* Os(0001) surface under +2% strain at 270 °C and 10000 Pa: RPBE energy of the most favorable exchange with the second layer 0.00 eV, E_act for O + H 1.67 eV, activation energy for OH + H 0.86 eV
* CsPaO3 (R-3): r2SCAN+rVV10 mass density 6.40 g/cc, E_coh 6.53 eV atom⁻¹
* bulk Si + 3 N − 1 Si (q = +1, config. 996176): PBEsol E − E_initial -0.47 eV
* Tl-doped SnS (10^19 cm⁻³) grown at 500 °C with an anion share of 1: HSE (33% exact exchange) acceptor binding energy 0.00138 eV
* MgPdF6 (R-3): r2SCAN meta-GGA high-frequency dielectric constant ε∞ (r2SCAN) 2.81
* neutral OV in zinc-blende SiC at a lattice strain of (+0.15, +0.15, −2)%: ΔSCF r2SCAN with transition dipole from the orbitals inverse radiative decay rate 30.2 ns
* rosiaite-type PbSb₂O₆: r2SCAN meta-GGA formation enthalpy -1.55 eV atom⁻¹
* LuCu₂InO₄ (R3̄m): r2SCAN meta-GGA total magnetic moment per atom 0.00 μ_B/atom